Within LAK ΔSCF on r2SCAN geometries, a Zn atom (neighbours O at 1.99, 2.06, 2.09 and 2.44 Å; H at 1.71 Å; nearest metal Zn at 2.85 Å; 1.71 Å from the defect) at interstitial H (charge -1; as H on metal; nearest metals Zn at 1.7 Å, In at 1.9 Å, In at 2.8 Å, Zn at 3.0 Å and Zn at 3.2 Å) in amorphous 3:1:2 indium-gallium-zinc oxide (remark: not checked against measurements; a learned potential made the glass; usually not the lowest form at this charge; includes a lasting rearrangement of the glass; without the cell's charged background, about 0.2 eV higher per unit of positive charge) is found to have a Zn 2p core-level shift (CLS) from the mean Zn binding energy in the pristine film of 0.54 eV.

Within PBE0-D3(BJ)/SMD//B3LYP-D4, Ge-Si bond oxidation in an aqueous medium with HO2⁻ as the oxidant (SiGe represented by a Ge(SiH3)(OH)2-SiH3 cluster) (4 extra explicit H2O, [etchant] = 1 M, multistep oxidation pathway) (remark: this method missed its lab check; the change with temperature is unreliable; ωB97M-V's barriers for Ge and SiGe are far above those from measured etch rates) is found to have a log10 of the per-bond transition state theory rate in s⁻¹ at 80 °C in 1 M etchant of 8.1.

Within RPBE-D3//r2SCAN+rVV10, WF6 adsorbed on fluorinated α-Al2O3(0001), with 15.3 bridging F per nm² (coverage 0.73 per nm², intact) (remark: not checked against measurements) is found to have an adsorption energy, defined as E(adsorbate/surface) − E(surface) − E(free adsorbate) of -0.26 eV.

Within r2SCAN+rVV10//rev-vdW-DF2, *HCOOH → *CHOH + *O over Ru(10-11) (remark: the same calculation in rev-vdW-DF2 missed its lab check) is found to have a transition-state energy relative to the adsorbed reactant of 0.64 eV and an apparent activation energy relative to the gas-phase reactant of -0.71 eV.

Within CCSD(T)//ωB97X-D3(BJ), the gas-phase dissociative electron attachment e⁻ + TeO2(OH)2 → TeO2(OH) + OH⁻ (remark: not checked against measurements) is found to have a 0 K thermochemical limit for the reaction of 1.23 eV.

tetragonal (P42/nmc) ZrO2 with Y on 18.8% of the cation sites and compensating vacancies on 4.69% of the O sites (stress-free, one quasi-random Zr26Y6O61 cell) was studied in LDA (remark: the tetragonal cell is distorted, and is tetragonal only on average; nearer to cubic than to tetragonal), where its ε_∞ (mean) equals 5.29.

the dissociation step *CCHC → *CHC + *C on the (111) facet of Ir was studied in optB88-vdW//rev-vdW-DF2 (remark: the same calculation in rev-vdW-DF2 missed its lab check), where its transition-state energy relative to the adsorbed reactant equals 1.19 eV.

Within CCSD(T)//ωB97X-D3(BJ), the electron-induced dipolar dissociation of gaseous WF4Cl into F⁻ and WF3Cl⁺ (remark: not checked against measurements) is found to have a 0 K thermochemical limit for the reaction of 10.05 eV.